Formula & System & Theory & Remark & Result \\
\hline
bare Cu(111) & C atom (bonded to 3 H and In; one of 2 alike) of intact adsorbed (3-dimethylaminopropyl)dimethylindium, coverage 1.14 per nm² & r²SCAN ΔSCF on r²SCAN+rVV10 geometries & its lab check passed, but had no case like this; partly dissociated, with a bond stretched by over 18%; at best metastable, as a reacted form is lower & core-level C 1s binding energy (from the Fermi level, calibrated to one measured line) 282.73 eV \\
Ge(100)-p(2×2) (clean, buckled dimers) & C atom (in C6H18N3Zr; bonded to 3 H and N; C-N 1.47 Å) of the adsorbed product of the step Zr(NMe2)4 → Zr(NMe2)3* + NMe2*, adsorbate coverage of 0.78 per nm² & HSE06 ΔSCF on r²SCAN+rVV10 geometries & its lab check passed, but had no case like this; the product may have lower forms & core-level C 1s binding energy (from the vacuum level of the adsorbate-free surface, calibrated to one measured line) 290.92 eV \\
OCH3-terminated α-cristobalite SiO2(101) (4.9 OCH3/nm²) & surface C atom (bonded to 3 H, and to N of the adsorbate; 0.5 Å above the adsorbate-free surface's top heavy atom) beside reacted aniline (split into C7H9N (with CH3 from the slab, with no bond to the surface) and H (on O)), adsorbate coverage of 0.61 per nm² & PBEsol ΔSCF on r²SCAN+rVV10 geometries & its lab check passed, but had no case like this; other products may be lower & core-level C 1s binding energy (from the vacuum level of the adsorbate-free surface, calibrated to one measured line) 290.38 eV \\
m-phase HfO2(010) film between TiN(001) contacts with 7.5 added oxygen atoms per square nanometer & added C atom (bonded to 1 O at 1.36 Å, 1 N at 1.42 Å and 2 Ti at 2.08 to 2.17 Å; 1.0 Å outside the electrode's outer plane) at C on O's site (1.0 Å outside the electrode's outer plane) in a stack & PBEsol ΔSCF on r²SCAN geometries & atoms' shifts narrowly missed their lab check; one small model of the interface; includes a wider rearrangement of the stack; atoms move off their sites; the oxide's binding energies are probably too high & core-level C 1s binding energy (from the Fermi level, calibrated to one measured line) 285.00 eV \\
bare C54-TiSi2(001) & C atom (bonded to 3 H and B, and to Ti of the surface; one of 2 alike) of intact adsorbed BMe3, coverage 0.64 per nm² & PBEsol ΔSCF on r²SCAN+rVV10 geometries & its lab check passed, but had no case like this; the thin slab distorts; the surface is metastable, as it has a lower form; a bond of the surface opens & core-level C 1s binding energy (from the Fermi level, calibrated to one measured line) 284.32 eV \\
TaN(100) (cubic, clean, distorted) & C atom (bonded to H and 2 C, and to Ta of the surface; C-C 1.52 Å, C-surface Ta 2.27 Å) of intact adsorbed Ru(EtCp)2, adsorbate coverage of 0.65 per nm² & RPBE ΔSCF on r²SCAN+rVV10 geometries & its lab check passed, but had no case like this; the thin slab distorts; the surface is metastable, as it has a lower form; a lower magnetic state wasn't used; partly dissociated, with a bond stretched by over 18%; the slab is probably too thin, so it may be 0.4 eV off; a bond of the surface opens & core-level C 1s binding energy (from the Fermi level, calibrated to one measured line) 283.72 eV \\
fluorinated wurtzite ZnO(10-10), with 11.9 F per nm² & C atom (bonded to H and 2 C) of intact adsorbed acetylacetone (enol), coverage 0.75 per nm² & HSE06 ΔSCF on r²SCAN+rVV10 geometries & its lab check passed, but had no case like this; the surface is metastable, as it has a lower form; at best metastable, as a reacted form is lower; a bond of the surface opens & core-level C 1s binding energy (from the vacuum level of the adsorbate-free surface, calibrated to one measured line) 291.38 eV \\
Ir(111) with a quarter monolayer of O adsorbed at fcc hollows in a (2×2) pattern & C atom (in C7H9Ru; bonded to 3 C and Ru) of the adsorbed product of the step Ru(EtCp)2 → Ru(EtCp)* + EtCp*, adsorbate coverage of 0.98 per nm² & RPBE ΔSCF on r²SCAN+rVV10 geometries & its lab check passed, but had no case like this; the product may have lower forms & core-level C 1s binding energy (from the Fermi level, calibrated to one measured line) 284.67 eV \\